First-principles data

r²SCAN gives Pb2MnI6 [#166] a r2SCAN saturation magnetization μ_0M_s of 0.17 T.
r²SCAN gives Li4BN2I [I41/amd] a ρ of 2.36 g/cm3, an E_hull (compound itself excluded from the hull) of 44 meV/atom and a cohesive energy per atom of 3.94 eV/atom.